DFT results

With r²SCAN+rVV10, we obtain for pseudomorphic Nb on Re(0001) (3 monolayers) a work function of 5.11 eV, a shortest distance from the first layer to substrate Re of 2.78 Å, a Bader charge per atom of the first layer of 0.28 e, a magnitude of the top layer's Hirshfeld spin moment per atom of 0.00 μB and a top layer's d-band centre relative to the Fermi level of 0.86 eV.